Simulation summary

crystal; system; theory; remark; result
the reaction SiH3I* → SiH3* + I* on Mo(111); -; optB88-vdW//rev-vdW-DF2; "the same calculation in rev-vdW-DF2 missed its lab check; it probably has a faster way to split; no saddle, as the path falls straight to the products; a reactant or product has no intact minimum"; maximum energy along the proposed reaction path, relative to the gas-phase reactant -2.23 eV
reaction Al(CH3CH(CH2)CH3)2(CH2CHCH2)* → Al(CH3CH(CH2)CH3)2* + CH2CHCH2* on Al/Co-terminated CoAl(110); -; optB88-vdW//rev-vdW-DF2; "the same calculation in rev-vdW-DF2 missed its lab check; no saddle, as the path falls straight to the products"; maximum energy along the proposed reaction path, relative to the gas-phase reactant -2.97 eV
Ru(10-15): SiH₃OC(CH₃)(CHC(CH₃)(O))* -> SiH₂OC(CH₃)(CHC(CH₃)(O))* + H*; -; rev-vdW-DF2; "this method missed its lab check; it probably has a faster way to split; no saddle, as the path falls straight to the products; a reactant or product has no intact minimum"; maximum energy along the proposed reaction path, relative to the gas-phase reactant -1.52 eV
the reaction SiH3OC(CH3)(CHC(CH3)(O))* → SiH2OC(CH3)(CHC(CH3)(O))* + H* on Ni(111); -; optB88-vdW//rev-vdW-DF2; "the same calculation in rev-vdW-DF2 missed its lab check; it probably has a faster way to split; no saddle was found on the path; further bonds break past the saddle"; maximum energy along the proposed reaction path, relative to the gas-phase reactant -0.94 eV
the reaction Mo(N(CH3)2)4* → Mo(N(CH3)2)3* + N(CH3)2* on Si-terminated Mo3Si(110); -; r2SCAN+rVV10//rev-vdW-DF2; "the same calculation in rev-vdW-DF2 missed its lab check; no saddle was found on the path"; maximum energy along the proposed reaction path, relative to the gas-phase reactant -1.15 eV
Zn(C₂H₅)₂* → Zn(C₂H₅)* + C₂H₅* on Rh(111); -; r2SCAN+rVV10//rev-vdW-DF2; "the same calculation in rev-vdW-DF2 missed its lab check; it probably has a faster way to split; no saddle, as the path falls straight to the products; the slab's lower magnetic state isn't used; a reactant or product has no intact minimum"; maximum energy along the proposed reaction path, relative to the gas-phase reactant -1.88 eV
Zn(C₂H₅)Cl* dissociation to Zn(C₂H₅)* + Cl* at the (0001) surface of cobalt; -; RPBE//rev-vdW-DF2; "no saddle, as the path falls straight to the products; a reactant or product has no intact minimum"; maximum energy along the proposed reaction path, relative to the gas-phase reactant -0.45 eV
dissociation of adsorbed Al(C₂H₅)₂I into adsorbed Al(C₂H₅)₂ and I on the Al/Sc-terminated Al₃Sc(111) surface; -; optB88-vdW//rev-vdW-DF2; "the same calculation in rev-vdW-DF2 missed its lab check; no saddle, as the path falls straight to the products"; maximum energy along the proposed reaction path, relative to the gas-phase reactant -1.98 eV
SiH₂Cl₂* dissociation to SiHCl₂* + H* at the (111) surface of iridium; -; RPBE//rev-vdW-DF2; "it probably has a faster way to split; no saddle, as the path falls straight to the products; a reactant or product has no intact minimum"; maximum energy along the proposed reaction path, relative to the gas-phase reactant -0.14 eV
MoO₂Cl₂(ads) → MoO₂Cl(ads) + Cl(ads) on tetragonal MoSi₂(112) (Si termination, Cl precoverage 8.1 nm⁻²); lateral cell area: 1.24 nm²; rev-vdW-DF2; "this method missed its lab check on clean surfaces' barriers; the layer has a lower arrangement that the search missed; the surface itself rearranges; the layer rearranges into a higher form than its reference, and a lower one may exist; may include a further rebuilding of the surface; no saddle was found on the path"; "maximum energy along the proposed reaction path, relative to the gas-phase reactant -0.60 eV; gas-referenced peak energy of the proposed pathway relative to that on the bare surface 2.18 eV"
dissociation of adsorbed CoH(PF₃)₄ into adsorbed Co(PF₃)₄ and H on the Co/Si-terminated CoSi(100) surface; -; RPBE//rev-vdW-DF2; no saddle was found on the path; maximum energy along the proposed reaction path, relative to the gas-phase reactant 0.86 eV
dissociation of adsorbed Cl₂ to 2 adsorbed Cl atoms on the Si termination of IrSi(011) (cell with b < a < c); -; RPBE//rev-vdW-DF2; "no saddle, as the path falls straight to the products; a reactant or product has no intact minimum"; maximum energy along the proposed reaction path, relative to the gas-phase reactant -0.79 eV
surface reaction Si₂H₆* → SiH₃SiH₂* + H* on the silicon-terminated (111) face of C54-phase TiSi₂ at an initial CH₃CH(CH₃)O coverage of 4.4 per nm²; lateral cell area: 1.36 nm²; optB88-vdW//rev-vdW-DF2; "the same calculation in rev-vdW-DF2 missed its lab check on clean surfaces' barriers; the layer has a lower arrangement that the search missed; the surface itself rearranges; counts from the reactant's rearranged layer; the top may be too high, as its layer is in a higher form than the reactant's; the search may have missed a lower arrangement of the layer; the barrier may be far too high, as the top wasn't joined to the reactant; no saddle, as the path falls straight to the products; further bonds break past the saddle"; maximum energy along the proposed reaction path, relative to the gas-phase reactant 0.96 eV
reaction Al(CH3CH(CH2)CH3)3* → Al(CH3CH(CH2)CH3)2* + CH3CH(CH2)CH3* on Al-terminated θ-CuAl2(001); -; RPBE//rev-vdW-DF2; no saddle, as the path falls straight to the products; maximum energy along the proposed reaction path, relative to the gas-phase reactant 0.61 eV
dissociative splitting of Cl₂(ads) to 2 Cl(ads) over Si-terminated NbSi₂ (10-12); -; RPBE//rev-vdW-DF2; "no saddle, as the path falls straight to the products; a reactant or product has no intact minimum"; maximum energy along the proposed reaction path, relative to the gas-phase reactant -0.35 eV
reaction HCl* → Cl* + H* on Sc/Si-terminated ScSi(010) (axes c < a < b); -; r2SCAN+rVV10//rev-vdW-DF2; "the same calculation in rev-vdW-DF2 missed its lab check; probably too high; no saddle, as the path falls straight to the products; a reactant or product has no intact minimum"; maximum energy along the proposed reaction path, relative to the gas-phase reactant -0.60 eV
reaction Al(C2H5)2(Cp)* → Al(C2H5)2* + (Cp)* on Al/Ni-terminated NiAl(110); -; RPBE//rev-vdW-DF2; no saddle was found on the path; maximum energy along the proposed reaction path, relative to the gas-phase reactant 0.60 eV
HCl* → Cl* + H* on N/Ti-terminated TiN(100); -; RPBE//rev-vdW-DF2; "no saddle, as the path falls straight to the products; a reactant or product has no intact minimum"; maximum energy along the proposed reaction path, relative to the gas-phase reactant 0.10 eV
reaction AlH2(Me-amd)* → AlH(Me-amd)* + H* on Cu(111); Me-amd: N,N'-dimethylacetamidinate; RPBE//rev-vdW-DF2; "no saddle, as the path falls straight to the products; a reactant or product has no intact minimum"; maximum energy along the proposed reaction path, relative to the gas-phase reactant -0.49 eV
the reaction SiBrI3* → SiI3* + Br* on Si-terminated TiSi(210) (axes b < c < a); -; rev-vdW-DF2; "this method missed its lab check; it probably has a faster way to split; no saddle was found on the path"; maximum energy along the proposed reaction path, relative to the gas-phase reactant -2.21 eV
Zn(C₂H₅)Cl* dissociation to Zn(C₂H₅)* + Cl* at the (110) surface of tungsten; -; r2SCAN+rVV10//rev-vdW-DF2; "the same calculation in rev-vdW-DF2 missed its lab check; no saddle, as the path falls straight to the products; a reactant or product has no intact minimum"; maximum energy along the proposed reaction path, relative to the gas-phase reactant -1.97 eV
the reaction AlH(CH3)Cl* → Al(CH3)Cl* + H* on Al/Ir-terminated IrAl(110); -; optB88-vdW//rev-vdW-DF2; "the same calculation in rev-vdW-DF2 missed its lab check; no saddle was found on the path"; maximum energy along the proposed reaction path, relative to the gas-phase reactant -2.74 eV
reaction Al(CH3)2(Cp)* → Al(CH3)(Cp)* + CH3* on Al-terminated Al3Ti(110); -; RPBE//rev-vdW-DF2; "no saddle was found on the path; a reactant or product has no intact minimum"; maximum energy along the proposed reaction path, relative to the gas-phase reactant 0.12 eV
the reaction SiFI3* → SiFI2* + I* on Si-terminated MnP-type RhSi(011) (axes b < a < c); -; RPBE//rev-vdW-DF2; no saddle, as the path falls straight to the products; maximum energy along the proposed reaction path, relative to the gas-phase reactant 0.34 eV